r²SCAN run on amorphous In-Zn oxide (In:Zn = 1:3), Zn atom (bonded to 6 O at 2.08 to 2.41 Å), defect-free, quenched sample 5 (remark: such values missed their lab check; a learned potential made the glass) finished: quadrupole coupling C_Q of ⁶⁷Zn = 12.8 MHz, field-gradient asymmetry η = 0.32